LAK on r2SCAN geometries predicts that an O atom (bonded to 2 Ga and 1 Zn; 3.85 Å from the defect) at an O vacancy holding one H (charge -1; as H on metal; the missing O was bonded to 1 In, 1 Ga and 1 Zn; nearest metals Zn at 2.0 Å, In at 2.1 Å, Ga at 2.2 Å, Ga at 2.6 Å and Ga at 2.9 Å) in amorphous InGaZnO₄ (a-InGaZnO₄) (remark: such values missed their lab check; a learned potential made the glass; it may ionize in a larger cell; metals trap two of the electrons, and in HSE06 such forms are almost never as stable as charge +1) has an electric quadrupole coupling constant C_Q of the O-17 nucleus of 4.90 MHz.